Calculated properties

BaMnSi3O9 (P-6c2) | r²SCAN+U | me* along c: 29 mₑ
Cs2NdGdS4 (P-3m1) | r²SCAN+rVV10 | electron eff. mass (ab plane): 0.51 mₑ | me* along c: 0.88 mₑ
Rb4BiPu3Se8 (R-3m) | r²SCAN+rVV10 | electron eff. mass (ab plane): 14 mₑ
C6H12N10O3 (P-1) | r²SCAN+rVV10 | me* along a: 3.8 mₑ
(NH4)4P4S8·2H2O (Pbam) | r²SCAN+rVV10 | me* along c: 2.0 mₑ | me* along a: 2.8 mₑ | electron mass parallel to the b-axis: 8.1 mₑ
Pr2O2(CO3) (Cmcm) | DFT (r2SCAN) | me* along a: 0.74 mₑ | electron mass parallel to the b-axis: 0.78 mₑ | me* along c: 2.7 mₑ
Cs3RuF7 (P4/mbm) | DFT (r2SCAN) | electron eff. mass (ab plane): 33 mₑ | me* along c: 16 mₑ
SrPbAc2O6 (R3) | DFT (r2SCAN) | electron eff. mass (ab plane): 0.59 mₑ | me* along c: 0.54 mₑ